DFT results

formula  symmetry  system  theory  maximum minus minimum axial CTE (300–1600 K, uMLIP MD) [ppm/K]
GdHf₁₆V(CN₂)₉N₁₈  P3, No. 143  temperature: 1600  PET-OMat  3.0